DFT results

cubic zinc-blende AlN with 4.17% of the cations substituted by In and 4.17% by La, fully relaxed, single Al$_{44}$In$_{2}$La$_{2}$N$_{48}$ SQS / r2SCAN+rVV10 / effective coordination number of Al 4.0 / mean bond length of Al 1.900 Å / effective coordination number of La 4.0 / mean bond length of La 2.303 Å / effective coordination number of In 4.0 / mean bond length of In 2.117 Å